Computed values

Calculations on the reaction Ru(acac)3* + H* → Ru(acac)2* + Hacac* on Ru(10-15) (Hacac: acetylacetone (enol), acac: acetylacetonate) with RPBE//rev-vdW-DF2 (remark: a lower path, on which other bonds change too, may exist; the barrier may be far too high, as the path may not begin at the reactant's lowest pose; only an estimate, as no saddle converged) yield a ΔE‡ from the separately adsorbed reactants of 2.12 eV.

Calculations on the elementary step SiCl(ads) + H(ads) → HCl(ads) + Si(ads) on Mo(111) with RPBE//rev-vdW-DF2 (remark: probably too high; only an estimate, as no saddle converged; a reactant or product has no intact minimum) yield a ΔE‡ from the separately adsorbed reactants of 1.13 eV.